Computed values

lutetium pyrogermanate (C2/m), Hᵢ center by r2SCAN -> binding energy of an extra hydrogen atom to the host lattice -1.87 eV, effective volume of one added hydrogen atom 0.8 Å³, change in total cell magnetisation on addition of one hydrogen atom 1 μ_B
Pd₃Mg₉La (C2/m), Hᵢ center by r2SCAN (remark: in a cell of 13 atoms) -> binding energy of an extra hydrogen atom to the host lattice 0.37 eV, effective volume of one added hydrogen atom -0.8 Å³
CoPaAs (P3m1), Hᵢ center by r2SCAN -> binding energy of an extra hydrogen atom to the host lattice 0.86 eV, effective volume of one added hydrogen atom 2.3 Å³, change in total cell magnetisation on addition of one hydrogen atom 1.33 μ_B
Zr3Al3C5 (P63/mmc), interstitial H by r2SCAN -> binding energy of an extra hydrogen atom to the host lattice -1.00 eV, effective volume of one added hydrogen atom 3.4 Å³, change in total cell magnetisation on addition of one hydrogen atom 0.00 μ_B
gamma-Ca2SiO4 (Pnma), interstitial H by r2SCAN -> binding energy of an extra hydrogen atom to the host lattice -2.29 eV, effective volume of one added hydrogen atom 1.7 Å³, change in total cell magnetisation on addition of one hydrogen atom 1 μ_B
Ni₂Ti₄P₃ (Amm2), Hᵢ center by r2SCAN -> binding energy of an extra hydrogen atom to the host lattice -0.09 eV, effective volume of one added hydrogen atom 2.1 Å³, change in total cell magnetisation on addition of one hydrogen atom 0.00 μ_B
magnesium zirconate (R3c), Hᵢ center by r2SCAN -> binding energy of an extra hydrogen atom to the host lattice -2.68 eV, effective volume of one added hydrogen atom 2.0 Å³, change in total cell magnetisation on addition of one hydrogen atom 1 μ_B
Mn₅GeSi₂ (Amm2), Hᵢ center by r2SCAN -> binding energy of an extra hydrogen atom to the host lattice -0.04 eV, effective volume of one added hydrogen atom -0.3 Å³
In₂Se₂S (I4₁md), Hᵢ center by r2SCAN+rVV10 -> binding energy of an extra hydrogen atom to the host lattice -0.99 eV, effective volume of one added hydrogen atom -6.5 Å³, change in total cell magnetisation on addition of one hydrogen atom 1 μ_B
TiSc₅N₆ (C2/m), Hᵢ center by r2SCAN -> binding energy of an extra hydrogen atom to the host lattice -1.61 eV, effective volume of one added hydrogen atom 4.0 Å³, change in total cell magnetisation on addition of one hydrogen atom 0.00 μ_B
YZr3N4 (Pm-3m), interstitial H by PBEsol -> binding energy of an extra hydrogen atom to the host lattice -1.34 eV, effective volume of one added hydrogen atom 3.3 Å³, change in total cell magnetisation on addition of one hydrogen atom 0.00 μ_B
Cu₃Pt₅ (R3̄m), Hᵢ center by r2SCAN (remark: sensitive to the k-mesh) -> binding energy of an extra hydrogen atom to the host lattice -0.33 eV